First-principles data

Zr6V5BiC2 [R3m], far configuration by r2SCAN+rVV10+SOC (remark: doubtful: it includes the strain energy of another functional's geometry) -> pair interaction energy E_int (negative values indicate attraction) 0.517 eV
Mo10B5C [F222], far configuration by GGA-PBEsol (remark: doubtful: the cell, or its vacuum, may be too small for this result) -> pair interaction energy E_int (negative values indicate attraction) -0.029 eV
Ca3Mg3Pd5AuGa6 [P31m], far configuration by MACE-MPA-0 (machine-learned potential) -> pair interaction energy E_int (negative values indicate attraction) -0.010 eV
PtAu5Zn2 [Pm], closely spaced dopants by MACE-MPA-0 (machine-learned potential) -> pair interaction energy E_int (negative values indicate attraction) 0.013 eV
Mg7CuSi4 [Cm], middle impurity pair by PBEsol+D3(BJ) (remark: doubtful: it includes the strain energy of another functional's geometry) -> pair interaction energy E_int (negative values indicate attraction) 0.882 eV
K3Na3Pt3SbTe5 [Cm], close pair by TM (remark: doubtful: it includes the strain energy of another functional's geometry) -> pair interaction energy E_int (negative values indicate attraction) -0.209 eV
Mg4Pd9AuP4 [Cm], far configuration by r2SCAN+D3(BJ)-ATM+SOC (remark: doubtful: it includes the strain energy of another functional's geometry) -> pair interaction energy E_int (negative values indicate attraction) 0.719 eV
ordered Ba2.5Sr0.5Zn3Ga [P1], middle impurity pair by HSE06 (remark: doubtful: it includes the strain energy of another functional's geometry) -> pair interaction energy E_int (negative values indicate attraction) 0.067 eV
La2Nb25C27 [Immm], close pair by PET-OMat-S (machine-learned potential) -> pair interaction energy E_int (negative values indicate attraction) -0.503 eV
Ag2BC11F10 [Cm], middle impurity pair by HSE06+D3(BJ) (remark: doubtful: it includes the strain energy of another functional's geometry) -> pair interaction energy E_int (negative values indicate attraction) -2.127 eV
Y3Ag3Al7Ge [P1], far configuration by r²SCAN (remark: doubtful: the reference from which the result counts may be unsound) -> pair interaction energy E_int (negative values indicate attraction) 0.068 eV
Cu4Zn2Sn2SeS7 [P1], close pair by GGA-PBEsol (remark: doubtful: the reference from which the result counts may be unsound) -> pair interaction energy E_int (negative values indicate attraction) -0.025 eV
Ta6SbAs8P3 [Cm], far configuration by r²SCAN (remark: doubtful: the reference from which the result counts may be unsound) -> pair interaction energy E_int (negative values indicate attraction) -0.045 eV
NaGa5S9 [P1], closely spaced dopants by LDA (remark: doubtful: it includes the strain energy of another functional's geometry) -> pair interaction energy E_int (negative values indicate attraction) 0.488 eV
Pt6NbAl8 [Cm], middle impurity pair by HSE03 (remark: doubtful: it includes the strain energy of another functional's geometry) -> pair interaction energy E_int (negative values indicate attraction) -0.818 eV
Hf2W10Mo9C21 [P-62m], far pair by r2SCAN+SOC (remark: doubtful: it includes the strain energy of another functional's geometry) -> pair interaction energy E_int (negative values indicate attraction) -0.025 eV
Mn4InCo7Si4 [Amm2], middle pair by GGA-PBEsol (remark: doubtful) -> pair interaction energy E_int (negative values indicate attraction) -0.398 eV
VIn15 [Fmm2], middle pair by PET-OMat-S (machine-learned potential) (remark: doubtful: the cell, or its vacuum, may be too small for this result) -> pair interaction energy E_int (negative values indicate attraction) -0.318 eV
Hf13Re2Te10 [I4], far pair by CHGNet 0.3.0 (machine-learned potential) (remark: doubtful: it includes the strain energy of another functional's geometry) -> pair interaction energy E_int (negative values indicate attraction) 0.785 eV
Fe2Co19Pd9 [P31m], closely spaced dopants by CHGNet 0.3.0 (machine-learned potential) -> pair interaction energy E_int (negative values indicate attraction) 0.123 eV
B24C5As [P1], closely spaced dopants by MACE-MPA-0 (machine-learned potential) (remark: doubtful: the cells may differ in a second way, such as a distortion that only some of them made, so their differences needn't come from the stated change) -> pair interaction energy E_int (negative values indicate attraction) 1.953 eV
Pt6Te7I [R3m], far configuration by HISS (remark: doubtful: it includes the strain energy of another functional's geometry) -> pair interaction energy E_int (negative values indicate attraction) -0.282 eV
Pd7SiAl8 [I4/mmm], closely spaced dopants by r²SCAN (remark: doubtful) -> pair interaction energy E_int (negative values indicate attraction) 0.449 eV
Cd6SnSi5P9As3 [P1], closely spaced dopants by SevenNet-0 (machine-learned potential) -> pair interaction energy E_int (negative values indicate attraction) 0.014 eV
Te3Se8IO3 [P1], middle impurity pair by PBEsol+D3(BJ) (remark: doubtful: it includes the strain energy of another functional's geometry) -> pair interaction energy E_int (negative values indicate attraction) 0.064 eV
Au8CdCu5Zn2 [Cm], closely spaced dopants by r2SCAN+SOC (remark: doubtful: it includes the strain energy of another functional's geometry) -> pair interaction energy E_int (negative values indicate attraction) -0.208 eV
Pd8ON15 [P1], middle impurity pair by GGA-PBEsol -> pair interaction energy E_int (negative values indicate attraction) -0.012 eV
Si6Ge5S [P3m1], far configuration by GGA-PBEsol (remark: doubtful) -> pair interaction energy E_int (negative values indicate attraction) 0.207 eV
Ge6Si9Sb [P1], closely spaced dopants by HSE06 (remark: doubtful: it includes the strain energy of another functional's geometry) -> pair interaction energy E_int (negative values indicate attraction) 0.347 eV
CoPt3Ni2Al5Cd [P1], far configuration by HSE06 (remark: not the ground state; doubtful: it includes the strain energy of another functional's geometry) -> pair interaction energy E_int (negative values indicate attraction) 0.102 eV
ordered In0.125Ga0.875As0.125P0.875 [Pm], middle impurity pair by MS-B86bl (remark: doubtful: it includes the strain energy of another functional's geometry) -> pair interaction energy E_int (negative values indicate attraction) 0.089 eV
Pb4Sn4Se2SbTe5 [Cm], far pair by SCAN+rVV10 (remark: doubtful: it includes the strain energy of another functional's geometry) -> pair interaction energy E_int (negative values indicate attraction) 0.060 eV